Computed values

MgCrO4 (C2/m); r2SCAN shifted to the HSE06 gap; refractive index in the long-wavelength limit: 2.07; high-frequency dielectric constant ε$_{∞}$: 4.28; index of refraction at 589 nm: 2.16; optical birefringence (λ → ∞): 0.071; refractive-index anisotropy at 589 nm: 0.084; Abbe number: 16
Sr$_{3}$EuRhO$_{6}$ (R$\bar{3}$c, No. 167); r2SCAN shifted to the HSE06 gap; refractive index in the long-wavelength limit: 2.12; high-frequency dielectric constant ε$_{∞}$: 4.47; index of refraction at 589 nm: 2.27; optical birefringence (λ → ∞): 0.311; refractive-index anisotropy at 589 nm: 0.520; direct absorption onset at α = 1 μm⁻¹: 2.38 eV
C$_{18}$H$_{17}$ClN$_{2}$O$_{2}$ (P$\bar{1}$, No. 2); r2SCAN+rVV10 shifted to the HSE06 gap; refractive index in the long-wavelength limit: 1.95; high-frequency dielectric constant ε$_{∞}$: 3.79; index of refraction at 589 nm: 2.17; optical birefringence (λ → ∞): 0.818; refractive-index anisotropy at 589 nm: 1.239; direct absorption onset at α = 1 μm⁻¹: 2.60 eV
BaAu$_{2}$SnSe$_{4}$ (I222, No. 23); r2SCAN+rVV10 shifted to the HSE06 gap; refractive index in the long-wavelength limit: 2.76; high-frequency dielectric constant ε$_{∞}$: 7.63; index of refraction at 589 nm: 3.25; optical birefringence (λ → ∞): 0.280; refractive-index anisotropy at 589 nm: 0.459; direct absorption onset at α = 1 μm⁻¹: 2.09 eV
Cd$_{2}$ScSbO$_{6}$ (R3, No. 146); r2SCAN shifted to the HSE06 gap; refractive index in the long-wavelength limit: 2.01; high-frequency dielectric constant ε$_{∞}$: 4.04; index of refraction at 589 nm: 2.05; optical birefringence (λ → ∞): 0.041; refractive-index anisotropy at 589 nm: 0.043; Abbe number: 33
Pb(PF$_{6}$)$_{2}$ (P$\bar{4}$m2, No. 115); r2SCAN shifted to the HSE06 gap+SOC; refractive index in the long-wavelength limit: 1.46; high-frequency dielectric constant ε$_{∞}$: 2.12; index of refraction at 589 nm: 1.47; optical birefringence (λ → ∞): 0.001; refractive-index anisotropy at 589 nm: 0.001; Abbe number: 65
NbI$_{2}$F$_{2}$ (Immm, No. 71); r2SCAN+rVV10 shifted to the HSE06 gap; refractive index in the long-wavelength limit: 2.27; high-frequency dielectric constant ε$_{∞}$: 5.13; index of refraction at 589 nm: 2.45; optical birefringence (λ → ∞): 0.631; refractive-index anisotropy at 589 nm: 0.872; Abbe number: 7.4
Fr$_{2}$Ag$_{2}$ZrSe$_{4}$ (C222, No. 21); r2SCAN+rVV10 shifted to the HSE06 gap; refractive index in the long-wavelength limit: 2.31; high-frequency dielectric constant ε$_{∞}$: 5.34; index of refraction at 589 nm: 2.47; optical birefringence (λ → ∞): 0.058; refractive-index anisotropy at 589 nm: 0.068; Abbe number: 10
Al$_{2}$AsP (P$\bar{4}$m2, No. 115); r2SCAN shifted to the HSE06 gap; refractive index in the long-wavelength limit: 2.76; high-frequency dielectric constant ε$_{∞}$: 7.63; index of refraction at 589 nm: 2.97; optical birefringence (λ → ∞): 0.005; refractive-index anisotropy at 589 nm: 0.007; direct absorption onset at α = 1 μm⁻¹: 3.59 eV
Fr$_{2}$PdC$_{2}$ (P$\bar{3}$m1, No. 164); r2SCAN shifted to the HSE06 gap; refractive index in the long-wavelength limit: 2.24; high-frequency dielectric constant ε$_{∞}$: 5.03; index of refraction at 589 nm: 2.58; optical birefringence (λ → ∞): 0.483; refractive-index anisotropy at 589 nm: 0.921; direct absorption onset at α = 1 μm⁻¹: 2.53 eV
GdTa$_{4}$O$_{12}$ (Pm, No. 6); r2SCAN shifted to the HSE06 gap; refractive index in the long-wavelength limit: 2.26; high-frequency dielectric constant ε$_{∞}$: 5.12; index of refraction at 589 nm: 2.26; optical birefringence (λ → ∞): 0.145; refractive-index anisotropy at 589 nm: 0.758; direct absorption onset at α = 1 μm⁻¹: 1.57 eV
KAlGe$_{3}$O$_{8}$ (Cm, No. 8); r2SCAN shifted to the HSE06 gap; refractive index in the long-wavelength limit: 1.80; high-frequency dielectric constant ε$_{∞}$: 3.25; index of refraction at 589 nm: 1.82; optical birefringence (λ → ∞): 0.054; refractive-index anisotropy at 589 nm: 0.055; Abbe number: 61